Calculated properties

thermal ALD MoSi$_{2}$ from MoBr$_{4}$ + SiH$_{2}$I$_{2}$ (in that order) on Mo/Si-terminated tetragonal MoSi$_{2}$(110) (doses: 10 Pa for 2 s then 100 Pa for 10 s, with 5 s purges) was studied in a mean-field microkinetic model on rev-vdW-DF2 (worse than guessing on published processes) (remark: this model missed its lab check; growth from the precursor alone may be false; some by-products' volatility is assumed; no growth of MoSi2; that may be false, as this functional puts deposition too far uphill), where its net Mo loading per cycle at T = 100 °C equals 0.00 atoms/nm², its net Si loading per cycle at T = 100 °C equals 0.00 atoms/nm², its net Mo loading per cycle at T = 200 °C equals 0.00 atoms/nm² and its net Si loading per cycle at T = 200 °C equals 0.00 atoms/nm².